Task: estimate the DFT (r2SCAN) result for the (20-21) surface of Zr2SbP (space group P63/mmc).
Answer: surface energy per unit area 1.4 J/m^2

Q: What does r²SCAN+U give for the (100) surface plane of monoclinic Mg4 Mn3 Ni1 O8 (space group #12)?
A: The surface energy per unit area is 0.9 J/m^2.

Task: estimate the DFT (r2SCAN) result for the (111) surface of Nb5MoBiSb (space group Pmm2).
Answer: surface energy per unit area 2.1 J/m^2

Task: estimate the DFT (r2SCAN) result for the (110) surface of Ti9In3O2 (space group C2/m).
Answer: surface energy per unit area 1.7 J/m^2

Task: estimate the DFT (r2SCAN) result for the (011) surface of ScTiTa2B8 (space group Pmmm).
Answer: surface energy per unit area 2.7 J/m^2

Task: estimate the DFT-PBEsol result for the (103) surface of La3CoC3 (space group P4/mmm) (no spin).
Answer: surface energy per unit area 0.5 J/m^2

Task: estimate the DFT (r2SCAN) result for the (100) surface plane of tetragonal Mn1 Mo3 (space group #123).
Answer: surface energy per unit area 2.9 J/m^2

Q: What does r²SCAN+U give for the (100) surface of Mn2GeO4 (space group Pnma)?
A: The surface energy per unit area is 0.8 J/m^2.